Simulation summary

magnesium indium telluride (MgIn₂Te₄) (I-4); r²SCAN+rVV10; n(In 5s) per atom summed over filled states: 1.1; band center ε_5s − E_VBM of occupied In states: -5.74 eV; n(In 5p) per atom summed over filled states: 1.8; n(Te 5s) per atom summed over filled states: 1.8; band center ε_5s − E_VBM of occupied Te states: -10.51 eV; n(Te 5p) per atom summed over filled states: 4.6
GaPdTb (Pnma); DFT (r2SCAN); n(Ga 4p) per atom summed over filled states: 2.3; centroid of the occupied Ga 4p PDOS (EF = 0): -2.46 eV
Ga₂La₄Sn₅ (P2/m); DFT (r2SCAN); n(La 5d) per atom summed over filled states: 2.2; centroid of the occupied La 5d PDOS (EF = 0): -1.89 eV; n(La 4f) per atom summed over filled states: 0.1; centroid of the occupied La 4f PDOS (EF = 0): -1.44 eV; n(Ga 4s) per atom summed over filled states: 1.1; centroid of the occupied Ga 4s PDOS (EF = 0): -6.72 eV
InLa₂Rh (Pnma); DFT (r2SCAN); n(In 5s) per atom summed over filled states: 1.2; centroid of the occupied In 5s PDOS (EF = 0): -5.51 eV; n(In 5p) per atom summed over filled states: 2.0; centroid of the occupied In 5p PDOS (EF = 0): -1.68 eV
LiBaPt2Sn2 (P-3m1); DFT (r2SCAN); n(Sn 5p) per atom summed over filled states: 3.0; centroid of the occupied Sn 5p PDOS (EF = 0): -3.02 eV
F₆FeTl (P-31c); r²SCAN+U; n(Tl 6s) per atom summed over filled states: 0.6; band center ε_6s − E_VBM of occupied Tl states: -5.27 eV; n(Tl 6p) per atom summed over filled states: 0.5; band center ε_6p − E_VBM of occupied Tl states: -3.06 eV; n(Fe 3d) per atom summed over filled states: 5.5; band center ε_3d − E_VBM of occupied Fe states: -5.11 eV
Ga₃MoTi₅ (P6₃/mcm); DFT (r2SCAN); n(Ga 4p) per atom summed over filled states: 2.6; centroid of the occupied Ga 4p PDOS (EF = 0): -2.61 eV
Pd₄ScZn₅ (P4/mmm); DFT (r2SCAN); n(Sc 3d) per atom summed over filled states: 2.2; centroid of the occupied Sc 3d PDOS (EF = 0): -1.57 eV; n(Pd 4d) per atom summed over filled states: 9.6; centroid of the occupied Pd 4d PDOS (EF = 0): -3.25 eV; n(Zn 3d) per atom summed over filled states: 10; centroid of the occupied Zn 3d PDOS (EF = 0): -7.43 eV
Cu₂Y₅ (C2/c); DFT (r2SCAN); n(Y 4d) per atom summed over filled states: 2.1; centroid of the occupied Y 4d PDOS (EF = 0): -1.17 eV; n(Cu 3d) per atom summed over filled states: 9.6; centroid of the occupied Cu 3d PDOS (EF = 0): -3.35 eV
Ga₇IrLa₂ (P-4m2); DFT (r2SCAN); n(La 5d) per atom summed over filled states: 2.1; centroid of the occupied La 5d PDOS (EF = 0): -2.61 eV; n(La 4f) per atom summed over filled states: 0.2; centroid of the occupied La 4f PDOS (EF = 0): -1.66 eV; n(Ir 5d) per atom summed over filled states: 8.1; centroid of the occupied Ir 5d PDOS (EF = 0): -2.39 eV
Sb₅Sn₄Zn (R3m); r²SCAN+rVV10; n(Zn 3d) per atom summed over filled states: 10; centroid of the occupied Zn 3d PDOS (EF = 0): -7.41 eV; n(Sn 5s) per atom summed over filled states: 1.6; centroid of the occupied Sn 5s PDOS (EF = 0): -7.51 eV; n(Sn 5p) per atom summed over filled states: 2.4; centroid of the occupied Sn 5p PDOS (EF = 0): -3.49 eV
CNb₂Ni₂Ti₂ (I-4m2); DFT (r2SCAN); n(Ti 3d) per atom summed over filled states: 2.9; centroid of the occupied Ti 3d PDOS (EF = 0): -1.96 eV; n(Nb 4d) per atom summed over filled states: 4.2; centroid of the occupied Nb 4d PDOS (EF = 0): -2.40 eV; n(Ni 3d) per atom summed over filled states: 8.8; centroid of the occupied Ni 3d PDOS (EF = 0): -2.25 eV